Simulation summary

According to r2SCAN meta-GGA, AlFe$_5$B$_4$ (Pmmm) has a shear elastic modulus of 150 GPa and a Young's modulus E of 365 GPa. At the r2SCAN meta-GGA level, the Al$_2$CuLi(110) surface (Fm-3m) shows a specific surface energy of 0.71 J/m². According to HSE06 hybrid DFT, NASICON-type TlTi$_2$P$_3$O$_{12}$ has a net magnetization of 0.00 μB per atom. According to r2SCAN+rVV10, AlBe$_3$AsTe$_3$ (P3m1) has a formation enthalpy of -0.47 eV per atom. According to r2SCAN meta-GGA, VCaSiO$_4$ (Pnma) has a shear elastic modulus of 53 GPa and a Young's modulus E of 139 GPa. In experiments on BiAsO4 (phase not stated), the formation enthalpy is -795.21 kJ/mol (298.15 K). According to r2SCAN meta-GGA, BiAsO4 (P21/m) has a formation enthalpy of -1.42 eV per atom. At the r2SCAN, quasi-harmonic to first order level, AlRuLu$_2$ (P4/mmm) shows a r²SCAN linear thermal expansion coefficient α$_c$ at 300 K of 14.3 10⁻⁶/K. According to r2SCAN+rVV10, Nd4As3Se (I4/mmm) has a crystal elongation from the Wulff construction of 1.03, an equilibrium crystal shape (ECS) flatness of 1, a percentage area of the main crystallographic form in the equilibrium habit of 67 %, a ⟨γ⟩_Wulff of 0.82 J/m², an E$_f$ of a 5 nm nanoparticle of -1.731 eV per atom and an equilibrium crystal shape (ECS) sphericity Ψ of 0.81. At the rev-vdW-DF2 level, TiSi$_7$As$_8$S$_8$ (P1) shows a formation enthalpy of -0.35 eV per atom. At the r2SCAN meta-GGA level, the Ru$_4$CdPb$_3$O$_{14}$(100) surface (Pmna) shows a specific surface energy of 1.01 J/m². According to RPA, on RPBE's structures, the ordered NiGa$_{0.5}$Al$_{0.5}$(110) surface (Fm-3m) (sites: 2) has a RPA adsorption energy of CO of -0.79 eV. According to HSE06 hybrid DFT, K$_8$SiTe$_3$F$_6$ (Pm-3m) has a cell volume per atom of 30.4 Å3/atom. According to r2SCAN meta-GGA, Ti$_6$Sc$_2$Co$_2$Sr$_{15}$O$_{35}$ (P-1) has a min(E$_{non}$-FM) − E$_{FM}$ of -3 meV per magnetic atom. At the r2SCAN meta-GGA level, Al$_2$InSb$_3$ (Cmc2$_1$) shows a bulk modulus B$_0$ of 51 GPa. According to r2SCAN meta-GGA, the RuMo$_3$(110) surface (Pm-3n) has a specific surface energy of 3.09 J/m². At the HSE06 hybrid DFT level, Mn$_{15}$PbS$_{16}$ (R-3m) shows a max. atomic moment of 4.46 Bohr magnetons, a magnetisation μ$_{0M}$ of 0.10 T and a min(E$_{non}$-FM) − E$_{FM}$ of -59.5 meV per magnetic atom. At the r2SCAN meta-GGA level, a dilute O solute in MgTiTa2N4 (P-3m1) shows a N-site substitutional solution enthalpy of O of -5.04 eV, a ΔH$_{sol}$(O on N site) at saturation of 0.57 eV and an O_N defect relaxation volume ΔV$_{rel}$ of -0.6 Å3. At the the RPA on formation and cohesion (on r2SCAN's orbitals) level, Be$_{12}$Pt (I4/mmm) shows a RPA formation energy of -0.09 eV per atom and a cohesive energy E$_{coh}$ from ACFDT-RPA of 3.46 eV per atom. According to r2SCAN meta-GGA, SnPtNi (P6$_3$/mmc) has a net magnetization of 0.00 μB per atom. At the r2SCAN meta-GGA level, the Ti$_4$Ge$_2$C$_3$(0001) surface (P-3m1) (slab: large) shows a r²SCAN adsorption energy of H of -0.22 eV. At the r2SCAN meta-GGA level, the Sn$_2$ZnSr$_5$N$_2$(001) surface (P4/mmm) (remark: on the Sr2N side of (001), with the saddle 0.54 eV below the gas) shows a r2SCAN activation energy for NH$_3$ dissociation from the gas phase of 0.00 eV. According to r2SCAN meta-GGA, the Ir$_2$TaZrGeSb(100) surface (P-4m2) has an E$_{vac}$ − E$_F$ of 3.96 eV. At the r2SCAN+rVV10 level, Ac$_2$Pb$_2$O$_7$ (Imma) shows a shear elastic modulus of 57 GPa and a Young's modulus E of 151 GPa. At the RPBE level, the AlZn$_2$Zr(001) surface (P4/mmm) shows an E$_{ads}$(Cl) from RPBE of -1.73 eV, a ΔE_OH* (RPBE) of -1.25 eV and a difference in adsorption energy (Cl minus OH) calculated with the RPBE functional of -0.48 eV.